Simulation summary

crystal, system, theory, remark, result
F⁻-induced Si–N bond scission in Si(OH)3-NHSiH3 (a cluster representing silicon nitride) in water, "1 further explicit water, etchant at 1 mol/L, associative path", LC-ωPBE-D3(BJ)/SMD//B3LYP-D4, "this method missed its lab check; the change with temperature is unreliable; with so few waters the separated reactants lie too high, so the etchant seems too reactive; ωB97M-V's Si-N barriers are far below those from measured etch rates", common logarithm of the transition-state theory (TST) rate per bond per second in 1 molar etchant at 80 °C 5.3
isolated neutral Fe–W diatomic system, "lowest electronic state found, relative to the separated-atom limit", scalar-relativistic r2SCAN, not checked against measurements, interaction potential at an internuclear distance of 0.7 Å 685.0 eV; interaction potential at an internuclear distance of 0.8 Å 377.9 eV; interaction potential at an internuclear distance of 0.9 Å 214.4 eV
"amorphous multicomponent oxide with In, Ga and Zn cations in a mole ratio of 2:1:2", "O atom (neighbours Zn at 1.95 Å (which has 4 O), In at 2.08 Å (5 O), Ga at 2.15 Å (5 O), Zn at 2.18 Å (5 O)), sample 2, generated by quenching, no defect introduced", r2SCAN ΔSCF, not checked against measurements; a learned potential made the glass, ΔE_B(O 1s) with respect to the pristine-film O average -0.70 eV
Ga2O3 with an amorphous structure, "Ga atom (bonded to 4 O and 1 H; to 5 O without the defect; 1.64 Å from the defect) at an O vacancy holding one H (charge -1; as H on metal; the missing O was bonded to 3 Ga; nearest metals Ga at 1.6 Å, Ga at 1.9 Å, Ga at 2.4 Å, Ga at 3.2 Å and Ga at 3.5 Å)", HSE06 on r2SCAN geometries, "such values missed their lab check; a learned potential made the glass; metals trap two of the electrons, and in HSE06 such forms are almost never as stable as charge +1", ⁷¹Ga C_Q 16.7 MHz
pristine (-111) facet of m-HfO2, "surface Hf atom (bonded to 6 O, and to Cl of the adsorbate; 1.3 Å below the adsorbate-free surface's top heavy atom; one of 2 alike) beside intact adsorbed BCl3, adsorbed at an areal density of 0.76/nm²", HSE06 ΔSCF on r2SCAN+rVV10 geometries, "its lab check passed, but had no case like this; less sure for a transition metal in a compound", E_B(Hf 4f7/2) − E_B(substrate Hf 4f7/2) 0.15 eV
substitutional fluorine at the O site in the 180° polarization domain wall lying on (010) in Pca2_1 Hf0.5Zr0.5O2, "same sign of tetragonal distortion in both domains, no polar-layer offset, cations layered along [001], defect of charge +1 at fractional coordinates (0.25, 0.75, 0.25) of the paraelectric parent, 3-coordinated oxygen site, wall area 53 Å² per defect, oxygen stays within its cation tetrahedron as the wall moves", PBEsol on r2SCAN+rVV10 geometries, not checked against measurements, pristine-wall migration barrier for the same area of wall 0.127 eV
"Al0.83Sc0.17N in the flat-layer P6_3/mmc-type hexagonal structure (planarity imposed), 2.08% of cation sites occupied by Y", "0 GPa, Al39Sc8YN48 quasirandom supercell, single configuration", r2SCAN meta-GGA, not checked against measurements, energy relative to the wurtzite-type (B4) structure 157.2 meV per formula unit
"solid In(C9H19N)(C3HF6O)3 (C9H19N has SMILES CC1(C)CCCC(C)(C)N1, C3HF6O has SMILES [O-]C(C(F)(F)F)C(F)(F)F)", "crystalline molecular solid, P21/c symmetry, primitive-cell Z = 4", r2SCAN-D4//rev-vdW-DF2, "the same calculation in rev-vdW-DF2 missed its lab check on differences between like compounds; melting and decomposition are ignored; this method overstates metal-organics' vapor pressures, on average over tenfold; a very soft mode may overstate the entropy and pressure", log10 vapour pressure (Pa) at 25 °C -2.3; log10 vapour pressure (Pa) at 75 °C 0.8; log10 vapour pressure (Pa) at 125 °C 3.2; log10 vapour pressure (Pa) at 175 °C 5.0; T_subl at p_sat = 1 Torr 374 K
"Zr-doped Pca21 HfO2, 25% of cation sites, with (010)-layered dopants occupying adjacent cation planes in sequence", "no external stress, supercell composition Hf24Zr8O64", r2SCAN+rVV10, -, "average dynamical charge of Zr, Born (transverse) 5.29 e; average dynamical charge of Hf, Born (transverse) 5.23 e; average dynamical charge of O, Born (transverse) -2.62 e"
amorphous SiO2 surface bearing 4.1 OH groups per nm², "phenol adsorbed, slab cell with a surface area of 1.45 nm²", HSE06-D3(BJ)//r2SCAN+rVV10, not checked against measurements; one patch of a glass that a learned potential made; the reference surface relaxed to a lower form; the slab has a lower form, "adsorption energy of the intact molecule, negative when bound -1.23 eV"
a-InGaZnO4 with surface OH (rearranged structure) after OH → F exchange at 5.2 sites/nm², A = 1.16 nm² per surface cell, r2SCAN+rVV10, one patch of a glass that a learned potential made, vacuum-referenced VBM of the slab's upper half -7.98 eV; conduction band edge of the slab's upper half on the absolute (vacuum) scale -5.62 eV
pseudomorphic V on monolayer h-BN, 3 monolayers, r2SCAN+rVV10, -, electron work function 5.57 eV; d_min between first-ML atoms and substrate N 2.13 Å; Bader charge per atom in the first layer 0.31 e; unsigned Hirshfeld spin moment per atom in the outermost layer 0.00 μB; d-band center of the topmost atomic layer (E_F = 0) 0.73 eV
AlH3(ads) → AlH2(ads) + H(ads) on the Rh(111) surface, -, harmonic transition-state theory on optB88-vdW//rev-vdW-DF2, the same calculation in rev-vdW-DF2 missed its lab check on barriers; a bond is so stretched that an adsorbate may be little more than its pieces, base-10 logarithm of the per-site reverse rate constant in s⁻¹ at 300 °C and unit coverages 12.7
C_Si–H complex near the interface between SiO2 and the polar faces of 4H-SiC, "0.8 Å deep in 4H-SiC, interface 1, Si-face (0001) 4H-SiC/SiO2", r2SCAN meta-GGA, one site in one model; the passivant doesn't stay bonded at the defect; the same calculation in HSE06 missed its lab check, thermodynamic charge-state transition energy (+1/0) measured from the valence band top of 4H-SiC 0.97 eV; thermodynamic charge-state transition energy (0/-1) measured from the valence band top of 4H-SiC 1.31 eV
wurtzite Al0.75Sc0.25N with C on 2.08% of the anion sites and O on 2.08% of the anion sites, "stress-free, one quasi-random Al36Sc12CN46O cell", HSE06 hybrid DFT, the same calculation in r2SCAN+rVV10 missed its lab check, k_t^2 17.7 %
a 3-layer stack of WS2 in AbA CaC AcA stacking, "sites lettered from the bottom, anions in capitals", r2SCAN+rVV10, not checked against measurements, fraction of the CBM probability density in layer 2 from the bottom 52 %; fraction of the CBM probability density in layer 3 from the bottom 33 %